| compound | symmetry | system | method | result |
|---|---|---|---|---|
| MgPb<sub>2</sub>NSb | P4/mmm | - | SCAN | D(E) averaged from about 0.2 eV below to about 0.2 eV above E<sub>F</sub> 0.344 states/eV per atom |
| TaFeAs | P-62m | - | PBEsol | D(E) averaged from about 0.2 eV below to about 0.2 eV above E<sub>F</sub> 0.696 states/eV per atom; spin polarization P close to the Fermi level 20.03 %; G<sub>H</sub> 98.75 GPa; Hill Young's modulus E<sub>H</sub> 260.7 GPa; elastic stiffness constant C<sub>11</sub> 370.1 GPa; elastic stiffness constant C<sub>12</sub> 169.7 GPa |
| Sn<sub>2</sub>BiAuCu | P3m1 | - | LDA (VWN) | D(E) averaged from about 0.2 eV below to about 0.2 eV above E<sub>F</sub> 0.449 states/eV per atom |
| Ga<sub>2</sub>Al<sub>4</sub>IrCe | P4/mmm | shear strain of +2.25% between the [110] and [001] directions | HSE06 | D(E) averaged from about 0.2 eV below to about 0.2 eV above E<sub>F</sub> 0.353 states/eV per atom; strain energy 2.092 meV per atom; shear stress 1.644 GPa |
| MoP<sub>2</sub> | C2/m | - | r2SCAN | D(E) averaged from about 0.2 eV below to about 0.2 eV above E<sub>F</sub> 0.221 states/eV per atom; G<sub>H</sub> 126.0 GPa; Hill Young's modulus E<sub>H</sub> 308.4 GPa; Poisson's ratio ν<sub>H</sub> in the Hill approximation 0.224; polycrystalline longitudinal elastic wave velocity v<sub>l</sub> 7.700 km/s; polycrystalline transverse sound velocity 4.595 km/s |
| MoTaN | P4/nmm | +1% [001] uniaxial strain | LDA | D(E) averaged from about 0.2 eV below to about 0.2 eV above E<sub>F</sub> 0.265 states/eV per atom |
| FePdNi | Ama2 | - | r2SCAN | D(E) averaged from about 0.2 eV below to about 0.2 eV above E<sub>F</sub> 0.535 states/eV per atom; spin polarization P close to the Fermi level -54.59 %; largest local spin magnetic moment μ<sub>spin</sub> 3.180 μB |
| NiAs-type BiPt | - | - | TM | D(E) averaged from about 0.2 eV below to about 0.2 eV above E<sub>F</sub> 0.467 states/eV per atom; average band velocity magnitude at E<sub>F</sub> 8.946 10⁵ m/s |